Simulation summary

Calculations on GeCl4 adsorbed on amorphous Si3N4 with 4.3×10¹⁴ cm⁻² NH2 and 4.3×10¹⁴ cm⁻² NH (1.16 nm² cell) with rev-vdW-DF2//r2SCAN+rVV10 (remark: not checked against measurements; includes a surface proton's move; one patch of a glass that a learned potential made; the slab has a lower form) yield a non-dissociative adsorption energy (negative if bound) of -1.04 eV.